thermal ALD of TiSi2 on Si/Ti-terminated C54-TiSi2(131) (axes a < b < c) from Ti(N(CH3)2)4, then Si2Cl6, then H2, doses: 10 Pa for 2 s then 100 Pa for 10 s then 100 Pa for 10 s, with 5 s purges by a mean-field microkinetic model on r2SCAN+rVV10//rev-vdW-DF2 (worse than guessing on published processes) (remark: this model missed its lab check; the model has no sink for the precursor's carbon, so any that stays limits growth; saturation is unsure, as dense layers rebuild the surface; no growth of TiSi2, with solid TiN favoured; that may be false, as this functional puts deposition too far uphill) => net Si gain per ALD cycle at a substrate temperature of 200 °C 0.00 atoms/nm², net Ti gain per ALD cycle at a substrate temperature of 200 °C 0.00 atoms/nm², net Si gain per ALD cycle at a substrate temperature of 300 °C 0.011 atoms/nm², net Ti gain per ALD cycle at a substrate temperature of 300 °C 0.031 atoms/nm², net Si gain per ALD cycle at a substrate temperature of 400 °C 0.00 atoms/nm², net Ti gain per ALD cycle at a substrate temperature of 400 °C 0.00 atoms/nm²
tetragonal intermetallic Ru$_2$Al$_3$ (No. 139), silver diffusion by exchange with a vacancy, replacing aluminum, with an aluminum-site vacancy as its partner by r2SCAN => Bader charge of Ag in the lowest-energy configuration -0.70 e, magnetic moment of Ag in the lowest-energy state 0 μ_B, defect-induced volume change upon relaxation, lowest-energy state -3.3 Å3, closest Ag-Al contact in the lowest-energy structure 2.55 Å, closest Ag-Ru contact in the lowest-energy structure 2.68 Å
a shorted capacitor of polar (Pca21) HfO2 (001) between Ti-ended TiN(111) electrodes, 8 cation planes thick, rock-salt TiN strained to fit the film, abrupt single-domain model, polarization counted from cubic fluorite, with 1 O removed for each outermost cation at its top interface, at the top electrode by TASK on r2SCAN+rVV10 geometries (remark: the same calculation in r2SCAN+rVV10 missed its lab check; electrons in the film probably pin an interface's barrier; includes any change in the interface's bonding) => Φ$_n$(P away from electrode) − Φ$_n$(P toward electrode) 1.40 eV
decomposition of Al(C$_2$H$_5$)$_3$* to Al(C$_2$H$_5$)$_2$* + C$_2$H$_5$* on Cp-covered Al/Sc-terminated Al$_3$Sc(111) at 2.5 Cp/nm², slab cell with a surface area of 2.03 nm² by harmonic transition-state theory on RPBE//rev-vdW-DF2 (remark: any barrier to entering the layer is left out; may be too fast, as any rise to the separated fragments isn't counted) => log10 of the reactive sticking probability at 300 °C, assuming no blocking by the layer -19.2
a-InGaO (In:Ga = 1:2), O atom (bonded to 1 In and 3 Ga; to 1 In and 2 Ga without the defect; 2.74 Å from the defect) at an O vacancy (charge +2; the missing O was bonded to 3 Ga; nearest metals Ga at 1.9 Å, Ga at 2.2 Å, Ga at 2.6 Å, In at 2.8 Å and Ga at 3.1 Å) by HSE06 on r2SCAN geometries (remark: such values missed their lab check; a learned potential made the glass; includes a lasting rearrangement of the glass) => ¹⁷O QCC (C_Q) 3.43 MHz
gas-phase abstraction Mo(PhEt)2 + CH3 → Mo(cyclo[C(CHCH3)CHCHCHCHCH])(PhEt) + CH4, PhEt: ethylbenzene by transition-state theory with Eckart tunneling on ωB97M-V//ωB97X-D3(BJ) (remark: not checked against measurements) => log10 of the high-pressure-limit rate constant (cm³ molecule⁻¹ s⁻¹) at 100 °C -18.3, log10 of the high-pressure-limit rate constant (cm³ molecule⁻¹ s⁻¹) at 200 °C -17.3, log10 of the high-pressure-limit rate constant (cm³ molecule⁻¹ s⁻¹) at 300 °C -16.5, log10 of the high-pressure-limit rate constant (cm³ molecule⁻¹ s⁻¹) at 400 °C -15.9
a-GaZnO (Ga:Zn = 1:5), O atom (neighbours Ga at 1.85 Å (which has 4 O), Zn at 1.95 Å (4 O), Zn at 1.98 Å (4 O), Zn at 2.29 Å (5 O)), quenched sample no. 6, free of defects, convolved with a 1 eV broadening function, energies calibrated on the observed peak of ZnO by r2SCAN with a full core hole (remark: such values missed their lab check; a learned potential made the glass) => onset energy of the oxygen K-edge NEXAFS spectrum at the 0.25 Mb level 532.50 eV, E$_{centroid}$ (O K-edge XAS, 528–548 eV) 538.47 eV, O K-edge XANES peak energy (peak 1 of 3) 535.2 eV, absorption peak position E$_{peak}$ at the O K edge (peak 2 of 3) 537.7 eV, O K-edge absorption peak energy (3rd of 3 peaks) 543.2 eV
Si-O bond breaking by H$_3$PO$_4$ (aqueous, SiO_xN_y cluster model Si(OSiH$_3$)$_2$(NH$_2$)-OSiH$_3$), +3 explicit H2O, 1 M etchant, associative route, 2nd alternative to the lowest route found by PBE0-D3(BJ)/SMD//B3LYP-D4 (remark: this method missed its lab check) => Gibbs energy of activation at 25 °C taken as the largest increase from the reactants or any preceding minimum 55.0 kJ/mol
glassy HfAl$_2$O$_5$, reaction Hf-O + HCl → Hf-Cl + H-O of one molecule with one Hf-O bond, avg. over 3 typical bond sites by r2SCAN on r2SCAN+rVV10 geometries (remark: the same calculation in r2SCAN+rVV10 missed its lab check on reaction energies; a learned potential made the glass; the search is unsure in glasses with a metal; many such bonds gave no path; at some sites the attacked bond doesn't fully break) => energy of reaction from the separated gas molecule and glass, negative when energetically favored 2.00 eV
monoclinic hafnium oxide (No. 14), nearest-neighbor Lu$_\text{Hf}$–Ti$_\text{Hf}$ pair, charge +2, spin 3/2, about C1 symmetry, nucleus: O with 1 Ti at 1.83 Å, 1 Lu at 2.27 Å and 1 Hf at 2.32 Å, 2.55 Å from the atom with the most spin by PBEsol on HSE06 geometries (remark: the sign means little, as η is near 1) => ¹⁷O quadrupole coupling constant 2.30 MHz
V_O in amorphous In-Si-O (In:Si = 14:1 at. ratio), averaged over sites, E$_F$ = CBM, ½O$_2$ reference by HSE06 (relaxed in HSE06) (remark: a learned potential made the glass; not checked against measurements) => formation energy at charge +2 1.99 eV
unfunctionalized RuAl(110), ordered monolayer of the carboxylic acid C7H6O2 (R-COOH → RCOO* + ½ H2, R = phenyl) by r2SCAN+rVV10 on rev-vdW-DF2 geometries (remark: not checked against measurements; r2SCAN+rVV10's magnetism here may be an artefact; a small difference, which magnifies errors; at one density or more, a carboxylate has bent over, and binds through its carbon too; at one density or more, a ring has leant over, and binds through its carbons) => grafting energy per additional molecule between grafting densities of 3.19 and 3.99 nm⁻² (negative = favourable) -1.0 eV
near-interface trivalent silicon (two Si back bonds, one O back bond), Al$_2$O$_3$ on Si(001), 0.6 Å into the Si from interface 1, the upper (001) face of Si against Al2O3, total charge -1, reaction: Si-H → H in one of that atom's back bonds by r2SCAN + harmonic transition-state theory (remark: one path at one site in one model; a carrier stays in the bands, so the reacting atoms have another charge; only H's modes are counted, with one too many at the saddle; no tunnelling; the same calculation in HSE06 missed its lab check) => forward-rate isotope ratio, H over D, at T = 125 °C 1.4, forward-rate isotope ratio, H over D, at T = 400 °C 1.2
BaTiO$_3$ in the perovskite structure with 4 La and 4 Ga substituting for Ba and Ti, respectively, per 8 f.u., 1 SQS, stress = 0, SG Cc, pseudocubic a ≤ b ≤ c by PBEsol (remark: the same calculation in r2SCAN+rVV10 missed its lab check; the cell is polar, so this may be a frozen ferroelectric's response) => soft-mode frequency along the a axis 118 cm^-1, soft-mode frequency along the b axis 118 cm^-1, frequency of the soft mode polarized along c 89 cm^-1, relative contribution of the soft mode to the lattice dielectric constant along a 0.22, b-axis soft-mode contribution normalized to the b-axis ionic dielectric constant 0.22, relative contribution of the soft mode to the lattice dielectric constant along c 0.16
monoclinic ZrO2 (P21/c), N on O's site next to Ta on Zr's site, charge -1, spin 1/2, on the O site with 4 Zr at a mean 2.21 Å, about C1 symmetry, nucleus: O with 2 Zr at 2.07 to 2.14 Å and 1 Ta at 2.10 Å, 2.1 Å from the atom with the most spin by PBEsol on HSE06 geometries => ¹⁷O isotropic hyperfine coupling constant 2.06 MHz, axial component of the ¹⁷O hyperfine tensor, (A∥ − A$_{iso}$)/2 -1.13 MHz, ¹⁷O quadrupole coupling constant -1.32 MHz, spin density integrated over the atom's Voronoi cell 0.014 electrons
wurtzite AlN with Hf on 6.25% of the cation sites and compensating vacancies on 2.08% of the cation sites, (0001) film at +3% biaxial strain, one quasi-random Al44Hf3N48 cell, lowest unconstrained path found for polarization reversal in 48 formula units by LDA (remark: not checked against measurements) => ferroelectric switching barrier 65.7 meV per formula unit
reaction Ir(C2H4)2(acac)* + H* → Ir(C2H4)2* + Hacac* on Ir(211), Hacac: acetylacetone (enol), acac: acetylacetonate by optB88-vdW//rev-vdW-DF2 (remark: the same calculation in rev-vdW-DF2 missed its lab check; DFT didn't follow the whole path) => ΔE‡ from the separately adsorbed reactants 0.75 eV
amorphous In-Ga-Zn oxide (In:Ga:Zn = 3:2:1), O atom (bonded to 3 In and 2 Zn; 3.43 Å from the defect) at interstitial H (charge +1; as a hydroxyl; nearest metals Ga at 2.4 Å, Zn at 2.7 Å, In at 2.7 Å, Ga at 2.8 Å and In at 3.2 Å) by LAK on r2SCAN geometries (remark: such values missed their lab check; a learned potential made the glass) => ¹⁷O QCC (C_Q) -2.99 MHz
tetragonal iridium oxide (IrO$_2$) (No. 136), potassium diffusion by exchange with a vacancy, replacing iridium, with an iridium-site vacancy as its partner by PBEsol on r2SCAN geometries (remark: not checked against measurements; a structure wasn't relaxed in its final electronic state; an upper bound; activation energies built on it missed their lab check) => migration barrier in all three dimensions 4.68 eV, highest transition-state energy among the impurity hops, referenced to the ground-state impurity–vacancy complex 1.77 eV
reaction MoO2(acac)2(g) + 2 Si2H6(g) → Mo(s) + 2 CH3C(O)CHCCH2(g) + 4 SiO(g) + 7 H2(g), acac: acetylacetonate by ωB97M-V with measured sublimation enthalpies (remark: this method missed its lab check) => enthalpy change of the reaction at 298 K 7.23 eV
β-silicon nitride, nearest-neighbor Mg$_\text{Si}$–Ti$_\text{Si}$ pair, total magnetic moment 1 μB for q = -1 and 0 μB for q = -2 by HISS + one-dimensional multiphonon theory with HSE06 coupling (remark: from an extrapolated curve; near or past the s-wave limit, so it only shows fast capture; such values missed their lab check badly, and real capture can be far faster) => σ$_p$(T = 300 K) for direct multiphonon capture of a hole at a defect of charge -2 1.7e-14 cm²
γ-InSe (R3m) with 3.12 at.% of the In sublattice occupied by Sn (5.3×10^20 cm^-3), bulk layered crystal, periodic array of neutral dopants, site beside 3 Se and 1 In (in its layer's upper half, along z), at the undoped r2SCAN+rVV10 lattice, site symmetry m, no spin-orbit coupling by r2SCAN on r2SCAN+rVV10 geometries (remark: not checked against measurements; another form is close in energy, and other methods may prefer it; its carriers are neither clearly free nor bound) => computed majority-spin in-gap impurity band centroid above the valence band edge 0.76 eV, computed in-gap impurity band minimum above the VBM (majority spin) 0.53 eV, computed upper edge of the majority-spin impurity band in the gap, measured from the valence band maximum 0.81 eV, proportion of majority-spin in-gap impurity band states occupied by electrons 100 %, Sn character of the majority-spin in-gap impurity band 20 %, contribution of the atoms neighboring Sn to the majority-spin in-gap impurity band 48 %
reaction HCOOH* → COOH* + H* on Ru(0001) precovered with 1.3 hfac per nm², 1.59 nm² cell, hfac: hexafluoroacetylacetonate by optB88-vdW//rev-vdW-DF2 (remark: the same calculation in rev-vdW-DF2 missed its lab check on clean surfaces' barriers) => reverse E$_a$ relative to isolated adsorbed products 0.96 eV
OH-terminated α-cristobalite SiO$_2$(101) bearing 4.9 single Si–OH groups per square nanometer, C atom (bonded to H, O and 2 C; one of 4 alike) of intact adsorbed Zr(OiPr)4, coverage = 0.61/nm2 by r2SCAN+rVV10 (remark: at best metastable, as a reacted form is lower) => d(C–H) 1.10 Å, d(C–O) 1.41 Å, bond distance R(C–C) 1.52 Å, height h above the top non-H atom of the adsorbate-free slab 2.2 Å
Al(N(CH3)2)2(acac) adsorbed on Al-terminated NiAl(100), acac: acetylacetonate by RPBE//rev-vdW-DF2 (remark: the same calculation in rev-vdW-DF2 missed its lab check) => chemisorption or physisorption energy (negative if bound) -1.60 eV, formation energy with Al(s), CH$_4$(g), H$_2$O(g), NH$_3$(g) and H$_2$(g) as reference species 7.27 eV
S adsorbed on Si/Ti-terminated TiSi(210), axes b < c < a, 1.0 S atoms/nm², most stable site by BEEF-vdW on rescaled rev-vdW-DF2 geometries (remark: the same calculation in rev-vdW-DF2 missed its lab check on pure metals) => adsorption energy of S relative to H$_2$S(g) − H$_2$(g) (negative = exothermic) -1.89 eV
decomposition of surface-bound CN to surface-bound carbon and nitrogen atoms on cobalt/silicon-terminated CoSi$_2$(110) by harmonic transition-state theory on RPBE//rev-vdW-DF2 => lg(k$_{fwd}$/s⁻¹) at 200 °C -2.9, lg(k$_{fwd}$/s⁻¹) at 300 °C -0.2, lg(k$_{fwd}$/s⁻¹) at 400 °C 1.7, log₁₀(k_−1/s⁻¹), reverse step, per site with θ = 1 for each reacting adsorbate, T = 300 °C 3.6
HfZrO4 (Pc), La on Zr's site next to Y on Hf's site, polar orthorhombic phase, Hf and Zr in alternate (001) planes, charge -1, spin 1/2, about C1 symmetry, nucleus: Zr with 7 O at 2.03 to 2.31 Å, 2.13 Å from the atom with the most spin by HSE06 (remark: this charge is never the stable one; the isotropic part is numerically unsure by about 3 MHz; the isotropic part lacks core polarization) => zirconium-91 principal hyperfine coupling (smallest in magnitude) 13.5 MHz, intermediate-magnitude principal value of the ⁹¹Zr hyperfine tensor 15.9 MHz, A(⁹¹Zr) principal value (largest in magnitude) 17.0 MHz
ζ-niobium pentoxide, Se$_\text{O}$, at the 8f Wyckoff position with 2 Nb nearest neighbors averaging 1.94 Å, under the most favorable growth conditions for the defect, Δμ_Se = -0.12 eV and Δμ_O = -2.93 eV with respect to the pure elements by r2SCAN with HSE06 band edges (remark: an unsure finite-size correction; not checked against measurements) => ΔE$_f$(q = +6) with the Fermi energy at the VBM -12.90 eV
β-gallium oxide, nearest-neighbor S$_\text{O}$–V$_\text{O}$ pair, most stable geometry for each charge state by HSE06 (remark: the pair may not be bound; not checked against measurements) => lowest principal value of the elastic dipole tensor for q = +4, E$_F$ = E$_{VBM}$ (positive = expansive) 7.6 eV, P$_2$ (principal elastic dipole components ordered P$_1$ ≤ P$_2$ ≤ P$_3$, positive = expansive), q = +4, E$_F$ = E$_{VBM}$ 18.7 eV, largest principal value of the elastic dipole tensor in charge state +4 with the Fermi level at the VBM (positive for lattice expansion) 32.3 eV
a shorted capacitor of polar (Pca21) Hf0.5Zr0.5O2 (001) between Ta-ended TaN(111) electrodes, 8 cation planes thick, ordered alloy, rock-salt TaN strained to fit the film, abrupt single-domain model, polarization counted from cubic fluorite, with 1/2 F added for each outermost cation at its top interface, polarized toward the top interface by TASK on r2SCAN+rVV10 geometries (remark: not checked against measurements; an electrode reconstructed) => electric field across the film thickness (negative when opposing the polarisation) -2.1 MV/cm
clean Si(111) 2×2 surface with Si adatoms, neutral N atom on Si's site, in-plane supercell area 1.54 nm² by HSE06-D3(BJ)//r2SCAN+rVV10 (remark: r2SCAN+rVV10 missed its lab check; includes a rearrangement of the surface) => segregation energy, sixth layer → adatom position, negative if favourable -0.64 eV, layer-6-to-top-layer segregation energy at an adatom-bearing site, negative if favourable -1.22 eV, segregation energy from the sixth atomic layer to the top atomic layer (a threefold site), negative if favourable -2.05 eV, segregation energy from the sixth atomic layer to the second atomic layer, negative if favourable -1.46 eV, segregation energy, 6th atomic layer → 3rd atomic layer (negative = favourable) -0.91 eV